Calculated properties

crystal	symmetry	system	theory	remark	result
orthorhombic AlInN4Sc2	Pmm2, No. 25	-	PBEsol	-	lowest optical phonon at the zone centre (negative if imaginary) -101.7 cm⁻¹; mean electronic relative permittivity 8.531; long-wavelength refractive index (mean over directions) 2.921
tetragonal Al4Sr	I4/mmm, No. 139	+3% [001] uniaxial strain	PBE+D3(BJ)	-	lowest optical phonon at the zone centre (negative if imaginary) 83.05 cm⁻¹
hexagonal BIn2N3	P6_3mc, No. 186	-	PET-OMat-S (machine-learned potential)	-	lowest optical phonon at the zone centre (negative if imaginary) -238.5 cm⁻¹
FeSi-type RuSi	-	(001) in-plane biaxial strain of +3%	AM05	-	lowest optical phonon at the zone centre (negative if imaginary) 154.3 cm⁻¹
trigonal AsGa3PSb	P3m1, No. 156	constrained to the In3PAsSb lattice	PBEsol	-	lowest optical phonon at the zone centre (negative if imaginary) 51.67 cm⁻¹
tetragonal Al2FeLaO6	I-42m, No. 121	-	CHGNet 0.3.0 (machine-learned potential)	not the ground state	lowest optical phonon at the zone centre (negative if imaginary) -163.7 cm⁻¹
rhombohedral ordered Cd0.2Zn0.8S	R3m, No. 160	-	PET-MAD-S 1.6 (machine-learned potential)	-	lowest optical phonon at the zone centre (negative if imaginary) 35.59 cm⁻¹
HgZnSeTe	R3m	-1% uniaxial strain along [11-20]	PBE	-	lowest optical phonon at the zone centre (negative if imaginary) 29.54 cm⁻¹